Calculated properties

the TaAs(001) (I4_1md)/Bi2TeO6(010) (Cmce) interface was studied in r2SCAN+rVV10 (remark: this method failed a lab check: work of separation), where its ideal work of separation equals 1.96 J m-2.

the MgSiAs2(001) (I-42d)/MgGeAs2(001) (I-42d) interface, lattice match 2 was studied in r2SCAN+rVV10, where its work of separation W_sep equals 1.99 J m-2 and its interfacial dipole equals 0.06 eV.

Within r2SCAN+rVV10, R-3m Ca2AsI(0001) on C2/c CaGa4O7(20-1) is found to have an ideal work of separation of 0.28 J m-2, a shortest interatomic distance across the interface of 2.87 Å and an interfacial dipole of -1.24 eV.

Within r2SCAN+rVV10, the RbGeI3(100) (Pm-3m)/BaZnO2(01-12) (P3_121) interface is found to have an ideal work of separation of 1.26 J m-2 and an interfacial dipole of 2.89 eV.

Within r2SCAN+rVV10, Fm-3m TbAs(100) on I41md NbAs(001) (remark: the work of separation and contact potential missed their lab checks) is found to have an ideal work of separation of 0.69 J m-2, a shortest interatomic distance across the interface of 2.97 Å and a Φ(film) − Φ(substrate) of -0.46 eV.

Within r2SCAN+rVV10, KBr(110) (rock salt structure) covered by Be(0001) (remark: this method failed a lab check: a work of adhesion's change between two substrates) is found to have an ideal work of separation of 0.27 J m-2.

Within r2SCAN+rVV10, the MoP(10-11) (P-6m2)/B(10-11) (R-3m) interface (remark: this method failed a lab check: work of separation) is found to have an ideal work of separation of 3.28 J m-2.

Within r2SCAN+rVV10, P3221 SiO2(01-11) on F-43m InP(110) is found to have an ideal work of separation of 0.59 J m-2 and an interfacial dipole of 0.20 eV.

Within r2SCAN+rVV10, the CrN(100) (Fm-3m)/AlInAs2(001) (P-4m2) [zincblende (100)] interface is found to have an ideal work of separation of 1.53 J m-2, a shortest interatomic distance across the interface of 1.87 Å and an interfacial dipole of -0.78 eV.

Within r2SCAN+rVV10, the HfO2(010) (Pbca)/Sr2B2O5(101) (P2_1/c) interface is found to have an ideal work of separation of 1.28 J m-2 and an interfacial dipole of 5.18 eV.

the In2O3(100) (Ia-3)/SiO2(01-11) (P3_221) interface was studied in r2SCAN+rVV10, where its ideal work of separation equals 1.59 J m-2 and its interfacial dipole equals 1.59 eV.

Within r2SCAN+rVV10, the ZnO(10-10) (P6_3mc)/SiO2(110) (I-42d) interface is found to have an ideal work of separation of 0.90 J m-2 and an interfacial dipole of -0.28 eV.

the SiO2(10-10) (P3_221)/ZrO2(110) (Fm-3m) interface was studied in r2SCAN+rVV10, where its ideal work of separation equals 2.58 J m-2.

Within r2SCAN+rVV10, the Pd2Si(10-10) (P-62m)/CaZnF4(101) (I4_1/a) interface (remark: this method failed a lab check: work of separation) is found to have an ideal work of separation of 0.96 J m-2.

Within r2SCAN+rVV10, the PbS(100) (Fm-3m)/Ba2BiSbO6(01-12) (R-3) interface is found to have an ideal work of separation of 1.03 J m-2 and an interfacial dipole of 0.25 eV.

the Pd2Si(10-10) (P-62m)/MnPt(110) (P4/mmm) interface was studied in r2SCAN+rVV10, where its ideal work of separation equals 3.31 J m-2, its shortest interatomic distance across the interface equals 2.32 Å and its Φ(film) − Φ(substrate) equals 0.15 eV.